Simulation summary

DFT (r2SCAN) run on BaAuSn2 (Cmcm) finished: imaginary part of the interband dielectric function at 0.5 eV = 44, imaginary part of the interband dielectric function at 0.75 eV = 29, imaginary part of the interband dielectric function at 1 eV = 20, imaginary part of the interband dielectric function at 1.25 eV = 17, imaginary part of the interband dielectric function at 1.5 eV = 18, imaginary part of the interband dielectric function at 2 eV = 15
DFT (r2SCAN) run on CaIr2In5 (Immm) finished: imaginary part of the interband dielectric function at 3 eV = 9.7, imaginary part of the interband dielectric function at 5 eV = 6.8
DFT (r2SCAN) run on Ba2Zn5Al3 (P-4m2) finished: imaginary part of the interband dielectric function at 3 eV = 13, imaginary part of the interband dielectric function at 5 eV = 4.3
DFT (r2SCAN) run on Sc3Zn8 (Immm) finished: imaginary part of the interband dielectric function at 0.5 eV = 52, imaginary part of the interband dielectric function at 0.75 eV = 47, imaginary part of the interband dielectric function at 1 eV = 36, imaginary part of the interband dielectric function at 1.25 eV = 26, imaginary part of the interband dielectric function at 1.5 eV = 18, imaginary part of the interband dielectric function at 2 eV = 11
DFT (r2SCAN) run on TiAu4Zn5 (P4/mmm) finished: imaginary part of the interband dielectric function at 3 eV = 11, imaginary part of the interband dielectric function at 5 eV = 5.5
DFT (r2SCAN) run on SrNi5Si3 (Cmcm) finished: imaginary part of the interband dielectric function at 3 eV = 8.8, imaginary part of the interband dielectric function at 5 eV = 6.0
DFT (r2SCAN) run on Sc2ZrInO (P4/mmm) finished: imaginary part of the interband dielectric function at 0.5 eV = 36, imaginary part of the interband dielectric function at 0.75 eV = 25, imaginary part of the interband dielectric function at 1 eV = 22, imaginary part of the interband dielectric function at 1.25 eV = 19, imaginary part of the interband dielectric function at 1.5 eV = 19, imaginary part of the interband dielectric function at 2 eV = 22
DFT (r2SCAN) run on La5Zn2In5 (C2/m) finished: imaginary part of the interband dielectric function at 0.5 eV = 54, imaginary part of the interband dielectric function at 0.75 eV = 42, imaginary part of the interband dielectric function at 1 eV = 32, imaginary part of the interband dielectric function at 1.25 eV = 34, imaginary part of the interband dielectric function at 1.5 eV = 31, imaginary part of the interband dielectric function at 2 eV = 24
DFT (r2SCAN) run on Sr2ZnPtO6 (I4/m) finished: imaginary part of the interband dielectric function at 0.5 eV = 5.5, imaginary part of the interband dielectric function at 0.75 eV = 7.9, imaginary part of the interband dielectric function at 1 eV = 6.5, imaginary part of the interband dielectric function at 1.25 eV = 4.2, imaginary part of the interband dielectric function at 1.5 eV = 4.7, imaginary part of the interband dielectric function at 2 eV = 2.2
DFT (r2SCAN) run on Pd15CuZn4 (P4/mmm) finished: imaginary part of the interband dielectric function at 0.5 eV = 99, imaginary part of the interband dielectric function at 0.75 eV = 53, imaginary part of the interband dielectric function at 1 eV = 26, imaginary part of the interband dielectric function at 1.25 eV = 21, imaginary part of the interband dielectric function at 1.5 eV = 19, imaginary part of the interband dielectric function at 2 eV = 17
DFT (r2SCAN) run on Mg2ZrNi (P4mm) finished: imaginary part of the interband dielectric function at 3 eV = 17, imaginary part of the interband dielectric function at 5 eV = 5.7
DFT (r2SCAN) run on Zr4AlC2Bi (P-6m2) finished: imaginary part of the interband dielectric function at 3 eV = 12, imaginary part of the interband dielectric function at 5 eV = 11
DFT (r2SCAN) run on Ba2PdPtZn6 (Fm-3m) finished: imaginary part of the interband dielectric function at 0.5 eV = 11, imaginary part of the interband dielectric function at 0.75 eV = 30, imaginary part of the interband dielectric function at 1 eV = 7.2, imaginary part of the interband dielectric function at 1.25 eV = 3.4, imaginary part of the interband dielectric function at 1.5 eV = 6.4, imaginary part of the interband dielectric function at 2 eV = 13
DFT (r2SCAN) run on TiVW2 (F-43m) finished: imaginary part of the interband dielectric function at 3 eV = 19, imaginary part of the interband dielectric function at 5 eV = 20
DFT (r2SCAN) run on Tm2Mo2C3 (C2/m) finished: imaginary part of the interband dielectric function at 3 eV = 13, imaginary part of the interband dielectric function at 5 eV = 8.6
r²SCAN+U run on Cu3ZnNi4O12 (Im-3) finished: imaginary part of the interband dielectric function at 3 eV = 7.4, imaginary part of the interband dielectric function at 5 eV = 4.6
DFT (r2SCAN) run on YCu2Zn4 (I4/mmm) finished: imaginary part of the interband dielectric function at 3 eV = 16, imaginary part of the interband dielectric function at 5 eV = 6.4
DFT (r2SCAN) run on LaPd2PtGe (I4mm) finished: imaginary part of the interband dielectric function at 3 eV = 14, imaginary part of the interband dielectric function at 5 eV = 6.6
DFT (r2SCAN) run on NbCo4Ru (F-43m) finished: imaginary part of the interband dielectric function at 0.5 eV = 146, imaginary part of the interband dielectric function at 0.75 eV = 95, imaginary part of the interband dielectric function at 1 eV = 65, imaginary part of the interband dielectric function at 1.25 eV = 43, imaginary part of the interband dielectric function at 1.5 eV = 34, imaginary part of the interband dielectric function at 2 eV = 29
DFT (r2SCAN) run on Pd2GeAs (Pmc21) finished: imaginary part of the interband dielectric function at 3 eV = 14, imaginary part of the interband dielectric function at 5 eV = 8.2
DFT (r2SCAN) run on Sr2Mg4Au3Zn (P-4m2) finished: imaginary part of the interband dielectric function at 0.5 eV = 89, imaginary part of the interband dielectric function at 0.75 eV = 63, imaginary part of the interband dielectric function at 1 eV = 42, imaginary part of the interband dielectric function at 1.25 eV = 27, imaginary part of the interband dielectric function at 1.5 eV = 16, imaginary part of the interband dielectric function at 2 eV = 11
DFT (r2SCAN) run on TiRuIr2 (P4/mmm) finished: imaginary part of the interband dielectric function at 3 eV = 32, imaginary part of the interband dielectric function at 5 eV = 8.3
DFT (r2SCAN) run on SrLaC4 (C2/m) finished: imaginary part of the interband dielectric function at 0.5 eV = 2.9, imaginary part of the interband dielectric function at 0.75 eV = 19, imaginary part of the interband dielectric function at 1 eV = 6.2, imaginary part of the interband dielectric function at 1.25 eV = 2.4, imaginary part of the interband dielectric function at 1.5 eV = 1.2, imaginary part of the interband dielectric function at 2 eV = 0.40
DFT (r2SCAN) run on Ta3W2Ru (P4/mmm) finished: imaginary part of the interband dielectric function at 0.5 eV = 60, imaginary part of the interband dielectric function at 0.75 eV = 47, imaginary part of the interband dielectric function at 1 eV = 50, imaginary part of the interband dielectric function at 1.25 eV = 35, imaginary part of the interband dielectric function at 1.5 eV = 30, imaginary part of the interband dielectric function at 2 eV = 29